Within GGA-PBEsol, monoclinic Sc2CrF8 in C2/m (remark: without LO-TO splitting) is found to have a highest optical phonon frequency at Γ of 587 cm-1. the monoclinic MnPt2Cu6(100) surface in C2/m (d_slab = 15.8 Å) was studied in GGA-PBEsol (remark: not the ground state), where its net spin moment equals 0.44 Bohr magnetons per atom. Germanium replacing cobalt in cubic Laves phase TiCo2 (site fraction 1/16) was studied in r²SCAN, where its a-axis lattice constant equals 6.609 Å, its ⟨d⟩ from the doped site to its 6 NNs equals 2.356 Å and its volume change per atom equals 1.393 %. Within r2SCAN+SOC, the (101) surface of Ti4GeSi in P4/mcc (5.8 Å film) is found to have a mean density of states in a window of roughly ±0.2 eV centred on EF of 0.858 states/eV per atom. A neutral molybdenum-on-selenium antisite defect (site 2 of 7) in triclinic TiMo3Se7Te in P1 (cell size N_atoms = 24) was studied in rVV10, where its mean density of states in a window of roughly ±0.4 eV centred on EF equals 0.346 states/eV per atom. PtPd5GeSi2 in Amm2 was studied in GGA-PBEsol, where its formation enthalpy equals -0.68 eV atom⁻¹. A (010) surface slab of La2AgSi (roughly 9 angstroms thick, using the ordered phase's crystallographic axes) was studied in GGA-PBEsol, where its mean density of states in a window of roughly ±0.2 eV centred on EF equals 0.978 states/eV per atom. Within rSCAN, Zr3Pd4P2As2 in I-42m (remark: doubtful: it includes the strain energy of another functional's geometry) is found to have a formation enthalpy of -0.81 eV atom⁻¹.